Computed values

[GGA-PBEsol] ordered Mg0.5Cd0.25Zn0.25O (space group P3m1), Cl_{O} (next to 1 Mg and 3 Zn), doped with 6.25% chlorine: unit-cell parameter a = 3.356 Å, c lattice constant = 11.03 Å, average distance from the dopant site to its 4 nearest neighbors = 2.382 Å, per-atom volume change ΔV/V_0 = 4.263 %
[GGA-PBE] Al3B8Mg (space group Pmmm), V_{B}^× (site 3 of 3), vs. pure elements, 48 atoms/cell (remark: doubtful: it includes the strain energy of another functional's geometry): ΔE_f = 2.83 eV
[WC] Al3AsGa3P5 (space group Cm) (remark: doubtful): electron effective mass = 0.34 m_e
[DFT-LDA] RhTe2 (space group Pa-3), Rh_{Te}^×, 24-site supercell: DOS within ~0.4 eV of E_F = 0.647 states/eV per atom